DFT (LDA) gives CaFe$_{2}$As$_{2}$ (Fmmm) (remark: doubtful) a theoretical E$_{g}$ of 0.00 eV.
DFT-PBEsol predicts that the (1 0 0) face of RuCuAl$_{4}$ (I422) (film thickness 5.9 Å) has an average nearest-neighbour interatomic distance of 2.485 Å, a z$_{max}$ − z$_{min}$ of the slab's atomic positions of 4.637 Å and a smallest interatomic separation of 2.467 Å.
DFT-PBEsol gives a vanadium-for-titanium substitution in TiO$_{2}$ (Imma) (1-in-10 doping, with +3% equibiaxial strain parallel to (100)) a lattice parameter a of 3.657 Å, a lattice parameter b of 3.886 Å, a c-axis lattice parameter of 9.839 Å, a ⟨d⟩ from the doped site to its 6 NNs of 1.941 Å and a volumetric strain based on volume per atom of -0.477 %.
DFT-r2SCAN gives AgIn3 (P63/mmc) an average DOS within approximately ±0.4 eV of the Fermi level of 0.380 states/eV per atom.
DFT-PBE predicts that a neutral vacant oxygen site in ZrSiO (P4/nmm) (supercell of 24 atoms) has an average DOS within approximately ±0.4 eV of the Fermi level of 0.236 states/eV per atom.
PBE+D3(BJ) predicts that a neutral vacant selenium site in MoSSe (P$\bar{6}$m2) (supercell of 24 atoms) has a mean radial displacement of the defect's first coordination shell (positive outward) of -0.050 Å and a largest displacement of a host atom of 0.063 Å.
MACE-MPA-0 (machine-learned potential) gives a neutral nitrogen interstitial in Rh (Fm$\bar{3}$m) (relative to the pure elements, supercell of 27 atoms) a defect formation energy of 1.51 eV.
DFT-r2SCAN gives Ag substituting for Cu in MgCu2 (Fd-3m) (1 in 16) an average DOS within approximately ±0.4 eV of the Fermi level of 0.365 states/eV per atom.
DFT-PBE gives K$_{2}$ClBr (R$\bar{3}$m) a lattice parameter a of 4.606 Å, a c-axis lattice parameter of 22.62 Å, a volumetric mass density of 2.320 g/cc, an average nearest-neighbour interatomic distance of 3.235 Å and a smallest interatomic separation of 3.209 Å.
DFT-r2SCAN gives As substituting for Ge (5-fold site) in LaIrGe3 (I4mm) (1 in 15) a substitution energy E$_{sub}$ of -0.26 eV.
WC gives the (11$\bar{2}$0) face of LiCuClBr (P3m1) (film thickness 7.8 Å) (remark: doubtful: it includes the strain energy of another functional's geometry) a surface energy per unit area of 0.16 J m-2.
DFT-PBEsol gives the (0001) face of hexagonal Ni$_{3}$Sn (film thickness 4.2 Å) an average DOS within approximately ±0.2 eV of the Fermi level of 1.412 states/eV per atom.
SevenNet-0 (machine-learned potential) gives LiAgF$_{2}$ (P4/mmm) an alloy formation enthalpy from the Pm$\bar{3}$m parent compounds AgF and LiF of 144.4 meV per atom.
DFT-PBEsol predicts that a neutral B vacancy in CsRbB2C14 (Cm) (36-atom cell) has a total spin moment m$_{s}$ of the cell of 1 Bohr magnetons and a maximum spin magnetic moment on a single atom of 0.436 Bohr magnetons.
SevenNet-l3i5 (machine-learned potential) gives Ti$_{7}$CN$_{6}$ (R$\bar{3}$m) a Hill shear modulus of 150.0 GPa, an E$_{VRH}$ of 383.6 GPa, a single-crystal elastic constant C11 of 479.1 GPa, a single-crystal elastic constant C12 of 186.0 GPa, a single-crystal elastic constant C13 of 196.8 GPa and a single-crystal elastic constant C33 of 478.0 GPa.
DFT-r2SCAN gives a neutral vacant tin site in MgCu$_{4}$Sn (F$\bar{4}$3m) (supercell of 24 atoms) an average DOS within approximately ±0.4 eV of the Fermi level of 0.313 states/eV per atom.